{"formula": "the gas-phase dissociation (CF3)2CO → CF3C(O)CF2 + F", "case": "parent molecule: hexafluoroacetone", "xc": "PBE0-D3(BJ)//ωB97X-D3(BJ)", "remark": "not checked against measurements", "bond dissociation energy at 0 K [eV]": 4.49}